Calculated properties

- a-InGaZnO$_{4}$ cooled at a rate of 270 × 10¹² K/s, In atom (with a share of the trapped electrons; neighbours O at 2.13 and 2.27 Å; H at 2.34 Å; nearest metal Zn at 2.58 Å; 2.34 Å from the defect) at an O vacancy holding one H (charge -1; as H on metal; the missing O was bonded to 2 In and 2 Zn; nearest metals Zn at 1.7 Å, Zn at 1.9 Å, In at 2.7 Å, In at 2.7 Å and Ga at 3.2 Å): r2SCAN (remark: not checked against measurements; a learned potential made the glass; metals trap two of the electrons, and in HSE06 such forms are almost never as stable as charge +1; includes a lasting rearrangement of the glass; without the cell's charged background, about 0.2 eV higher per unit of positive charge; with the core hole its sign may differ) initial-state contribution to the In 1s binding energy shift from the average over In atoms in the defect-free film 0.73 eV, initial-state indium 1s core-electron binding energy minus that of the same atom without the defect 0.78 eV
- bond-switch-generated a-SiO$_{2}$ of normal density, one He atom, guest in the most stable position of one cell, its centre 2.93 Å from the nearest atom of the empty glass, nearest guest–host pair He–O at 2.94 Å: r²SCAN on r²SCAN+rVV10 geometries (remark: not checked against measurements; the glass is a bond-switching model) binding energy of the dissolved species in the host (free gas as zero, negative if bound) 0.00 eV